| Compound | Symmetry | Case | observed | Functional | Result |
|---|---|---|---|---|---|
| trigonal RbFeCoH₆ | P3m1 | - | - | r2SCAN meta-GGA | enthalpy of formation -0.02 eV/atom |
| paraguanajuatite (dibismuth triselenide) | - | - | electronic permittivity 29 (in the basal plane, 298 K, from oscillator fit, free-carrier term separated, infrared reflectance) | r2SCAN meta-GGA | high-frequency dielectric constant 15.26 |
| orthorhombic stannous telluride (SnTe) | Cmc2₁ | - | SnTe (Fm-3m): refractive index 6.5 | an independent-particle absorption spectrum (r2SCAN+rVV10, shifted to HSE06's gap) | optical birefringence at 589 nm 1.929; real part of the complex refractive index at 589 nm 6.00; theoretical absorption onset relative to the band gap 0.52 eV |
| tetragonal SnTaNF₄ | P4 | - | - | r2SCAN with independent particles and HSE06's gap, at long wavelengths | independent-particle birefringence Δn in the long-wavelength limit 0.391; static refractive index in the independent-particle approximation 1.90 |
| half-Heusler LiGaSn | F-43m | - | - | r2SCAN meta-GGA | volume per atom 21.7 A^3/atom |
| trigonal LiTh₂N₃ | P3̄m1 | - | - | r2SCAN meta-GGA | enthalpy of formation -1.47 eV/atom |
| cubic caesium potassium antimonide | - | temperature: 600, doping: 21 | - | a constant relaxation time in r2SCAN with spin-orbit coupling | n-type Seebeck coefficient S (CRTA, n = 10²¹ cm⁻³, T = 600 K) -59 μV/K; Seebeck coefficient at 600 K and a hole concentration of 10²¹ cm⁻³ in the constant relaxation time approximation 144 μV/K |
| rhombohedral Cd₂SeBr₂ | R3̄m | - | - | a fit to the RPA's screening (on r2SCAN's bands) | inverse screening length 1.23 Å⁻¹ |
| SnO2 | P2/m | - | SnO2 (cassiterite, P42/mnm): static permittivity 14 (natural mineral grains) | DFT-LDA | total (electronic + ionic) dielectric constant 9.8 |
| Ca2YPbH4 | P4/mmm | - | - | DFT (PBEsol) | lowest principal resistivity ρ_min at 300 K (phonon scattering only) 17.08 μΩ·cm; resistivity anisotropy ρ_max/ρ_min 1.84; 300 K nanowire resistivity for a square cross section 8 nm on a side 22.9 μΩ·cm |
| cubic Ca₂TlPb | Fm3̄m | - | - | DFT (PBE) | theoretical energy gap 0.00 eV |
| Li3Cu3Nb2S8 | I213 | - | - | an independent-particle absorption spectrum (r2SCAN, shifted to HSE06's gap) | optical birefringence at 589 nm 0.000 |